DFT results

1. ordered In0.75Ga0.25Se (Pm, no. 6), nanosheet, 2-layer: rev-vdW-DF2 (remark: doubtful) ionization potential (IP) 5.89 eV
2. (010) Al2Ga3NP4 surface (Cm, no. 8), 7.5-Å-thick slab: r²SCAN ionization potential (IP) 5.77 eV